At the RPBE on r2SCAN+rVV10 geometries level, a wurtzite Al$_{0.75}$Y$_{0.25}$N(0001) film sandwiched between Ta-terminated TaC(111) electrodes under short-circuit conditions (8 cation layers thick, ordered alloy with minority cations in zigzag chains, rock-salt TaC strained to match the film, abrupt interfaces, single domain) (remark: the same calculation in r2SCAN+rVV10 missed its lab check; the electrode is strained by up to 6.2%; includes any change in the interface's bonding) shows a change in the interfacial barrier E$_C$ − E$_F$ on ferroelectric switching (P away from minus toward the electrode) of -0.27 eV.
At the PBEsol at r2SCAN's lattice level, a complex of a tellurium-for-arsenic substitution and a hydrogen interstitial defect ($\mathrm{Te_{As}}$–$\mathrm{H_{i}}$) in zinc-blende AlAs (F$\bar{4}$3m) (charge 0, C3v symmetry, local vibrational mode: the 2nd highest of 2, a bend or wag of H across its bond to Al, 2-fold degenerate) shows a harmonic wavenumber for a supercell of 64 lattice sites with single-k-point sampling of 730 cm⁻¹.
According to HISS, a rhenium-for-titanium substitution ($\mathrm{Re_{Ti}}$) in rutile TiO$_2$ (P4$_2$/mnm) (total spin moment of 1 μB in the +2 charge state and 2 μB in the +1 charge state, with a metastable structure in the +1 charge state) (remark: depends on the cell's size; the host also self-traps holes; from an extrapolated curve; such barriers missed their lab check, and real ones can be far lower) has a classical thermal barrier for hole capture from the 1D configuration-coordinate model, starting charge state +1 of 0.62 eV.
According to r2SCAN, the Ni-Cl pair (Ni on Cu's site and Cl on Cu's site) in Cu (Fm$\bar{3}$m) (108-site cell, d$_{pair}$ = 4.41 Å, site-to-site distance 4.37 Å, 2 host neighbors in common) has a V$_{rel}$(pair) − ΣV_rel(isolated defects) of 0.0 Å^3, a largest shift in position of any host atom of 0.10 Å, a Bader charge on Ni of -0.06 e, a d$_{min}$(Ni-Cu) of 2.48 Å, an off-center displacement of Ni of 0.01 Å and a Bader charge on Cl of -0.61 e.
According to DD-PBE0 on HSE06 geometries, Au on Si's site next to interstitial Mn in diamond cubic Si (Fd-3m) (charge +1, spin 3/2, about C3v symmetry, nucleus: Si with 4 Si at 2.33 to 2.36 Å, 6.01 Å from the atom with the most spin, mean of 3 alike) (remark: may be spin-contaminated; sensitive to the k-mesh) has a local spin population from Voronoi analysis of -0.018 electrons.
At the r2SCAN with HSE06 band edges level, interstitial Ru in rhombohedral BaTiO3 (R3m) (remark: a lower state may be missing; less sure for a partly filled d or f shell; a charge may not be stable; the host's gap is unsure) shows a trap level E$_t$ − E$_v$ (+2/+3) of 2.19 eV, a trap depth E$_c$ − E$_t$ (+2/+3) of 1.77 eV, a trap level E$_t$ − E$_v$ (+1/+2) of 2.21 eV and a trap depth E$_c$ − E$_t$ (+1/+2) of 1.75 eV.
According to LDA, AbC AcB-stacked ZrSSe on PtSe$_2$, with ZrSSe ordered S-Zr-Se from the bottom (stacking notation starts at the bottom, capitals mark anions, common in-plane lattice imposed on the layers) (remark: not checked against measurements) has a perpendicular distance between facing atomic planes of neighbouring layers of 2.890 Å, a potential step ΔV (upper minus lower vacuum) of 82.3 mV, a wavenumber of the rigid-layer shear mode of 11.5 cm⁻¹ and an interlayer breathing mode frequency in the rigid-layer approximation of 28.2 cm⁻¹.
At the HSE06 (partly with r2SCAN force constants) + T-matrix level, interstitial Mg in zinc-blende InAs (F-43m) (charge +2) (remark: not checked against measurements; the defect's scattering is probably a little low; a charged defect's resonance can depend on the cell's size) shows a lowest resonance frequency of phonon scattering from scattering phase shifts, sharp and broad resonances alike of 2.4 THz.
According to LAK on r2SCAN geometries, Cd-doped GaP (F-43m, 7.7×10²⁰ cm⁻³, 3.12% of Ga sites substituted) (neutral dopants in a periodic supercell, undoped r2SCAN lattice parameters, without SOC) (remark: the same calculation in HSE06 missed its lab check) has a theoretical change in the gap between the host-like VBM and CBM on doping of -0.074 eV.
According to TASK, a vacant Si site near the boundary between Si$_3$N$_4$ and a Si(111) substrate (site with 4 bonded Si neighbours, 7.0 Å into Si from interface 1) (remark: one site in one model; shallow levels aren't counted) has a preferred charge state for a Fermi level at the Si valence-band edge of 0.00 e and a q(E$_F$ = E$_C$), Si of -1 e.
According to HSE06, a bromine-for-oxygen substitution ($\mathrm{Br_{O}}$) in bixbyite In$_2$O$_3$ (Ia$\bar{3}$) (net spin moment: 0 μB for charge +3, 1 μB for charge +2) (remark: from an extrapolated curve; such barriers missed their lab check, and real ones can be far lower) has a classical e⁻ capture barrier (CCD curve crossing, q$_{initial}$ = +3) of 0.01 eV and a Marcus barrier height for electron trapping at the defect with charge +3 of 0.02 eV.
According to PBE0-D3(BJ)/SMD//B3LYP-D4 with no outer waters, the aqueous conversion of [Ba(C6H6O7)(H2O)8] (distorted bicapped square antiprismatic, singlet, ligand bound by 1 alcohol OH and 1 carboxyl O, protonated at carboxyl O and coordinated alcohol O) to [Ba(C6H6O7)(H2O)5] (pentagonal bipyramidal, singlet, ligand bound by 2 carboxyl O, protonated at alcohol O and carboxyl O) (balanced by liquid water; ligand, in any protonation state: citrate) (remark: not checked against measurements) has a standard free energy change ΔG° at 25 °C of -29.3 kJ/mol.
At the TASK on r2SCAN geometries level, InGaZnO$_4$ (R3m) doped with fluorine to 4.9×10²⁰ atoms/cm³ (1% of the oxygen sites) (Ga and Zn separated into different layers, periodic neutral dopants, 1Ga+3Zn neighbor site, undoped r2SCAN lattice parameters, site sym. 3m, w/o SOC) (remark: the same calculation in HSE06 missed its lab check; another form is close in energy, and other methods may prefer it) shows a ΔE$_{BM}$ (pristine host, rigid-band model, equal electron density) of 0.721 eV, a rigid-band electron optical effective mass of the undoped host at equal carrier density of 0.369 m0 and an unscreened Drude plasma frequency of the pure host with equivalent rigid-band electron doping of 1.35 eV.
According to r2SCAN + Landauer transport, Ni on the Al site at the Σ3 (111)[1$\bar{1}$0] symmetric tilt grain boundary of CsCl-type RuAl (solute coverage of 6.49 nm⁻²) (remark: this method missed its lab check on pure metals' clean boundaries; the functionals differ widely on the added resistance; the functionals differ on the solute's moment; may not be converged) has an impurity-induced excess boundary resistance (resistance × area) of 0.6 fΩ m², a RA product of 2.10 fΩ m², an electron reflection coefficient R (mean) of 74.5 % and a Landauer–Büttiker conductance per unit area of 0.3545 ×10¹⁵ S/m².
According to PW6B95-D3(BJ)//ωB97X-D3(BJ), the product complex of the gas-phase ligand exchange SiH2(CH3)(N(CH3)2) + Al(CH3)3 → SiH(CH3)2(N(CH3)2) + AlH(CH3)2 (singlet) (remark: not checked against measurements) has a 298 K enthalpy referenced to the isolated reactants of -111.0 kJ/mol.
According to rev-vdW-DF2, the Langmuir–Hinshelwood step Ta(CH$_3$)$_3$Cl$_2$* + H* → Ta(CH$_3$)$_2$Cl$_2$* + CH$_4$* on H-precovered (17.2 H per nm²), Al-terminated Al$_3$Ta(110) (in-plane cell area 1.4 nm²) (remark: this method missed its lab check on clean surfaces' barriers; the barrier may be too high, as the path starts above the reactants' lowest state; the surface itself rearranges; the layer rearranges into a higher form than its reference, and a lower one may exist; the search may have missed a lower arrangement of the layer; may include a further rebuilding of the surface; the clean surface was searched harder than the layer; it binds differently on the clean surface) has a transition-state energy relative to that on the clean surface, both referenced to the gas phase of 2.19 eV.
At the HSE06 + one-dimensional multiphonon theory level, an arsenic-for-oxygen substitution ($\mathrm{As_{O}}$) in alpha-Al$_2$O$_3$ (net spin moment: 0 μB for charge +1, 1 μB for charge 0) (remark: a lower electronic state was found; one vibration describes it poorly; other routes probably dominate; depends on where the coupling is taken; such values missed their lab check badly, and real capture can be far faster) shows an electron capture cross-section σ$_n$ at room temperature via direct multiphonon emission, defect charge q = +1 before capture of 4.1e-19 cm², an electron capture cross-section σ$_n$ at 150 K via direct multiphonon emission, defect charge q = +1 before capture of 1.9e-19 cm², an electron capture cross-section σ$_n$ at 450 K via direct multiphonon emission, defect charge q = +1 before capture of 1.2e-18 cm², an electron capture coefficient C$_n$ at room temperature by direct multiphonon capture, initial charge state +1 of 7.7e-12 cm³/s and an activation energy of the electron capture cross-section near 300 K, charge state +1 of 0.05 eV.
At the r2SCAN level, monoclinic (P21/c) ZrO$_2$ with N on 3.12% of the anion sites and Cl on 3.12% of the anion sites (Zr$_{32}$O$_{60}$N$_2$Cl$_2$ periodic cell, no epitaxial constraint, relaxed lattice) shows a mean static k value at fixed strain of 20.8, a lowest principal static dielectric constant at constant strain of 17.4, an intermediate principal value of the clamped static dielectric tensor of 21.7 and a highest principal component of the static clamped-strain permittivity of 23.4.
At the HSE06+D3(BJ) level, H_i near the a-Al$_2$O$_3$/1L-MoS$_2$ interface (0.4 Å into the monolayer MoS2 from interface 1, bonded to 1 O at charge +1, bonded to 1 S at charge -1, Fermi level at the VBM of monolayer MoS2, against H2 molecules) (remark: one site in one model; its depth differs with its charge; not checked against measurements) shows a formation energy, charge state +1 of -2.57 eV.
According to r2SCAN+rVV10, CO on GaN(10$\bar{1}$0) with every top Ga capped by one NH$_2$ and every top N capped by one H (intact molecule, surface coverage 1.01 nm^-2) (remark: at best metastable, as a reacted form is lower in r2SCAN+rVV10) has a deformation energy of the surface of 0.01 eV, an E(adsorbate in adsorbed geometry) − E(relaxed free adsorbate) of 0.00 eV, an adsorbate-slab interaction energy, excluding deformation energies of -0.21 eV, a nonlocal vdW term of the adsorption energy of -0.11 eV, a change in zero-point energy upon adsorption of 0.02 eV and an ω$_{max}$ of the adsorbate (harmonic) of 2173 cm⁻¹.
At the PBEsol ΔSCF on r2SCAN+rVV10 geometries level, a surface O atom (bonded to Ga, and to C of the adsorbate; 0.2 Å above the adsorbate-free surface's top heavy atom) beside intact adsorbed acetylacetone (enol) on pristine β-Ga$_2$O$_3$(010) (areal coverage of 0.73 per square nanometer) (remark: its lab check passed, but had no case like this; the surface is metastable, as it has a lower form; at best metastable, as a reacted form is lower; a bond of the surface opens) shows an O 1s BE (vs. E$_{vac}$ of the adsorbate-free surface, one-point calibration to experiment) of 536.82 eV and an O 1s BE shift from the substrate signal of 0.40 eV.
According to DD-PBE0 on HSE06 geometries, a complex of a titanium-for-hafnium substitution and a hydrogen interstitial defect ($\mathrm{Ti_{Hf}}$–$\mathrm{H_{i}}$) in ferroelectric orthorhombic HfO$_2$ (charge -3, spin 1, about C1 symmetry, nucleus: Ti with 7 O at 2.18 to 2.41 Å, part of the defect and with the most spin) (remark: transition-metal guests' couplings missed their lab check; the electron may be partly the host's own; the orbital term is left out, and may be large) has a ⁴⁷Ti anisotropic hyperfine coupling b (A∥ = a + 2b) of -2.04 MHz.
According to RPBE//rev-vdW-DF2, CH$_2$CH$_2$OH adsorbed on the (111) face of iridium already covered with 1.9 cyclopentadienyl ligands per square nanometer (in-plane cell area 1.61 nm²) (remark: the same calculation in rev-vdW-DF2 missed its lab check on clean surfaces; the layer has a lower arrangement that the search missed; the clean surface's cell may differ in width) has a change in E$_{ads}$ with respect to the pristine surface (positive = less strongly bound) of 0.40 eV.
According to HSE06 (partly with r2SCAN force constants) + T-matrix, a tin-for-magnesium substitution ($\mathrm{Sn_{Mg}}$) in periclase (MgO) (neutral charge state) (remark: not checked against measurements) has a lowest resonance frequency of phonon scattering from scattering phase shifts, sharp and broad resonances alike of 3.8 THz.
According to r2SCAN+rVV10 on rescaled r2SCAN geometries, a sulfur interstitial defect ($\mathrm{S_{i}}$) in Mo$_2$C (Pbcn) (S kicks out one C and occupies its site, H$_2$S and H$_2$ partial pressures of 1 bar each, neglecting compound formation) (remark: not checked against measurements; the lowest interstitial has a host atom off its site, which may take a high barrier to reach; in the undisturbed crystal it would dissolve less, bind to vacancies more strongly and perhaps move faster) has a log₁₀ solubility of S (S/host atomic ratio) at 100 °C of -43.5, a log₁₀ solubility of S (S/host atomic ratio) at 400 °C of -25.3 and a log₁₀ solubility of S (S/host atomic ratio) at 800 °C of -16.8.
According to HSE06 on r2SCAN geometries, an O atom (bonded to 1 In and 2 Zn; to 1 In and 3 Zn without the defect; 2.00 Å from the defect) at interstitial H (charge +1; as a hydroxyl; nearest metals Zn at 2.3 Å, Zn at 2.4 Å, Zn at 2.5 Å, Zn at 2.8 Å and In at 3.3 Å) in amorphous In-Zn mixed oxide with a molar In-to-Zn ratio of 1:3 (remark: such values missed their lab check; a learned potential made the glass; includes a lasting rearrangement of the glass) has a ¹⁷O quadrupolar coupling constant C_Q of 3.99 MHz.
According to G0W0@r2SCAN + r2SCAN relaxation energies, a bismuth-for-carbon substitution ($\mathrm{Bi_{C}}$) in Si$_2$CN$_4$ (Aea2) (remark: spin-orbit coupling matters here, and is left out; an unsure finite-size correction; the carriers may be the host's own; a charge may not be stable; the host's gap may be too narrow; not converged with the cell's size; not checked against measurements) has a trap level E$_t$ − E$_v$ (-3/-2) of 5.79 eV.
At the r2SCAN+rVV10 level, an adsorbed palladium cluster of 4 atoms on clean ZrN(100) (lowest-energy 2D structure, lying flat) (remark: the flat form isn't level) shows a minimum Pd–Pd distance within the cluster of 2.62 Å, a min. distance to a surface nitrogen atom of 2.05 Å, a cluster charge by Bader (QTAIM) partitioning of -1.62 e, a net Hirshfeld spin moment of the cluster of 0.0 μ_B and a metal–support adhesion energy of the whole cluster, with the free cluster held in its adsorbed shape (positive if bound) of 9.11 eV.
According to LAK on r2SCAN geometries, an In atom (with a share of the trapped electrons; neighbours O at 2.17, 2.24, 2.27, 2.28 and 2.42 Å; nearest metal Zn at 2.87 Å; 4.22 Å from the defect) at interstitial H (charge -1; as a hydroxyl; nearest metals Zn at 2.3 Å, Zn at 2.4 Å, Ga at 2.7 Å, Zn at 2.9 Å and Ga at 3.0 Å) in amorphous In-Ga-Zn-O (In:Ga:Zn = 2:1:3) (remark: such values missed their lab check, which had only other elements; a learned potential made the glass; it may ionize in a larger cell; metals trap two of the electrons, and in HSE06 such forms are almost never as stable as charge +1) has a QCC C_Q for In-115 of 199 MHz and an EFG asymmetry parameter η of 0.81.
At the ωB97M-V/SMD//B3LYP-D4 level, the Si–N bond-breaking reaction between H$_2$PO$_4$⁻ and a cluster mimicking silicon nitride (Si(NH$_2$)(OH)$_2$-N(SiH$_3$)$_2$) under aqueous conditions (3 additional explicit H₂O, etchant at 1 mol L⁻¹, associative reaction path) (remark: this method missed its lab check; the change with temperature is unreliable; probably overstates the barrier, as another protonated group would leave first; ωB97M-V's Si-N barriers are far below those from measured etch rates) shows a free energy of activation ΔG$_{act}$ (80 °C, max. rise from reactants or any prior minimum) of 40.4 kJ/mol, a log10 of the Eyring rate constant per bond (s⁻¹) at 80 °C and 1 M etchant of 6.9, a free energy of activation ΔG$_{act}$ (160 °C, max. rise from reactants or any prior minimum) of 55.1 kJ/mol and a log10 of the Eyring rate constant per bond (s⁻¹) at 160 °C and 1 M etchant of 6.3.
According to LDA on r2SCAN+rVV10 geometries, a free-standing (001) slab of monoclinic (P21/c) HfO$_2$ with 6 cation layers (2×1 surface cell, unpassivated surfaces, 1 Al_Hf and 1 F_O co-doping per 53 Å² supercell, dopants in the first (outermost) cation layer) (remark: not checked against measurements; includes a lasting rearrangement of the host) has an Al solution energy with corundum Al2O3 and HF as sources and monoclinic HfO$_2$ and H$_2$O as sinks of -1.723 eV per Al and a change in E$_{vac}$(dopant side) − E$_{vac}$(far side) due to doping of 0.54 eV.
According to harmonic transition-state theory on optB88-vdW//rev-vdW-DF2, SiH$_3$N(CH$_3$)$_2$* → SiH$_2$N(CH$_3$)$_2$* + H* on Si-terminated C54-TiSi$_2$(111) (8.8 preadsorbed Si/nm²) (in-plane cell area 1.36 nm²) (remark: the same calculation in rev-vdW-DF2 missed its lab check on clean surfaces' barriers) has a log10 of the forward rate constant in s⁻¹ at 200 °C of 4.5, a log10 of the forward rate constant in s⁻¹ at 300 °C of 5.8, a log10 of the forward rate constant in s⁻¹ at 400 °C of 6.7, a log10 of the site-normalized backward rate constant in s⁻¹ at unit coverages, 300 °C of 2.5 and a log10 of the fraction of gas-phase collisions with the surface that lead to reaction at 300 °C of -4.8.